First-principles data

intermetallic FeIn2 (space group P4/mmm, tetragonal), elements: metals
functional: r²SCAN
ΔE for the lowest-energy site swap of two unlike atoms: 2.33 eV

Y15Ag16GaSe32 (yttrium silver gallium selenide) (space group P1, triclinic), (010) face
functional: r²SCAN
E_surf: 0.47 J/m²

Sc2ZnN (scandium zinc nitride) (space group P63/mmc, hexagonal)
functional: r2SCAN, harmonic
minimum optical phonon frequency at q = 0 (r2SCAN, imaginary given as negative): 49 cm⁻¹
r2SCAN maximum zone-center phonon frequency without the nonanalytic correction: 455 cm⁻¹
lowest r2SCAN phonon frequency at zone-boundary points q = G/2 (negative if imaginary): 34 cm⁻¹
max. imag. phonon freq. (r2SCAN, listed as negative, 0 if none): -18 cm⁻¹
maximum phonon wavenumber at the r2SCAN level: 514 cm⁻¹

Mo4GaAlC2 (space group P-6m2)
functional: r²SCAN
enthalpy of formation: -0.15 eV atom⁻¹

zircon-type ZrSiO4, oxygen self-interstitial
functional: r2SCAN, against HSE06's band edges
donor level below the CBM: 5.48 eV
acceptor ionization energy: 3.08 eV
depth of the defect's deepest level from the nearer band edge: 3.08 eV

SrPt2Al3 (space group C2/m)
functional: r²SCAN
mass density: 8.12 g/cc
decomposition energy (negative if stable): 43 meV/atom
cohesive energy: 4.95 eV atom⁻¹
DOS(EF): 0.33 per eV per atom

HfZr2Rh3 (space group Cmcm)
functional: r2SCAN+rVV10
volume: 17.7 Å³ per atom

Co3FeS8 (cobalt iron sulfide) (space group R-3, rhombohedral)
functional: r²SCAN
calculated bandgap energy: 0.00 eV

ScSbS3 (space group P21/m, monoclinic)
functional: HSE
calculated bandgap energy: 1.34 eV

I-Cu2WS4
functional: r2SCAN+rVV10
bulk elastic modulus: 32 GPa

Ti2AlGe3 (titanium aluminum germanide) (space group Amm2, orthorhombic)
functional: r2SCAN+rVV10
net magnetic moment μ: 0.00 μ_B/atom

Sc2NbN3 (space group P-3m1)
functional: r²SCAN
net magnetic moment μ: 0.00 μ_B/atom

Cu2CdSiSe3S (space group Cm)
functional: r²SCAN
enthalpy of formation: -0.51 eV atom⁻¹

HfIrGe (hafnium iridium germanide) (space group Pnma, orthorhombic), (112) face
functional: GGA-PBEsol
E_surf: 1.89 J/m²

intermetallic Mn5Fe (space group Cmmm, orthorhombic)
functional: r²SCAN
maximum magnetic moment on an individual atom: 3.55 μ_B
volume magnetization μ0M: 0.00 T
magnitude of the spin polarisation P at the Fermi energy: 0.00 %
energetic preference for ferromagnetism over the lowest-lying alternative ordering: -178 meV per magnetic atom

zinc-blende CdTe (space group F-43m, cubic)
functional: r2SCAN+rVV10
calculated bandgap energy: 1.15 eV
observed: band gap 1.56 eV (bulk)

Zn2WO4 (zinc tungsten oxide) (space group C2/c, monoclinic), substitutional iridium on the tungsten site
functional: the study of a defect (r2SCAN, along one configuration coordinate)
FWHM of the defect emission band at 300 K: 0.45 eV
HR factor of the defect: 11.6

Y4BBr5 (space group C2/m)
functional: r²SCAN
volume: 27.5 Å³ per atom

Ru4Ir5 (space group I4/mmm)
functional: r²SCAN
particle elongation (Gibbs–Wulff construction): 1.02
flatness of the crystal's equilibrium form: 1
⟨γ⟩_Wulff: 2.81 J/m²
energy of formation of a 5 nm nanocrystal: 0.295 eV atom⁻¹
ECS sphericity: 0.92

Ba2CoO4 (barium cobalt oxide) (space group Pnma, orthorhombic), (001) face
functional: r²SCAN
adsorption energy of the undissociated H2 molecule with the r²SCAN meta-GGA: -0.09 eV

MoP2O7 (space group Pa-3)
functional: r2SCAN+U
remark: the magnetic order is undecided
maximum magnetic moment on an individual atom: 1.14 μ_B

PbMg14FeSi8O32 (space group P-1, triclinic)
functional: r2SCAN+U
remark: the magnetic order is undecided
maximum magnetic moment on an individual atom: 3.50 μ_B
volume magnetization μ0M: 0.08 T
energetic preference for ferromagnetism over the lowest-lying alternative ordering: 0.0 meV per magnetic atom

pyrochlore La2Sn2O7
functional: HSE
calculated bandgap energy: 4.40 eV
observed: band gap 4.5 eV (pyrochlore)

TlBiP2S6(10-2) slab (space group P21, monoclinic)
functional: r2SCAN+rVV10
E_surf: 0.29 J/m²

triple perovskite NaBa3Ir2O9 (space group P63/mmc, hexagonal)
functional: r²SCAN
enthalpy of formation: -1.98 eV atom⁻¹

lanarkite-type Pb2MoO5
functional: r²SCAN
bulk elastic modulus: 35 GPa

WMoO4 (tungsten molybdenum oxide) (space group Cmmm, orthorhombic)
functional: r2SCAN+U
maximum magnetic moment on an individual atom: 1.74 μ_B
volume magnetization μ0M: 0.66 T
energetic preference for ferromagnetism over the lowest-lying alternative ordering: 18 meV per magnetic atom

Sc5Te2 (space group Cmcm), (001) surface
functional: GGA-PBEsol
E_surf: 1.02 J/m²

La4Ir2Br (space group R-3m), (0001) surface
functional: RPBE
ΔE_ads of undissociated N2 at the RPBE level: -0.16 eV

CsSbCl4 (space group P-1, triclinic)
functional: vdW-DF3-opt2
mass density: 3.46 g/cc

RbBa2Bi3O9 (rubidium barium bismuth oxide) (space group P-3m1, trigonal)
functional: r²SCAN
bulk elastic modulus: 120 GPa

alpha-MoSi2 (space group I4/mmm), (101) surface
functional: r2SCAN+rVV10
work function: 5.13 eV
observed: MoSi2 (I4/mmm): work function 4.5 eV (approximate mid-value of reported values)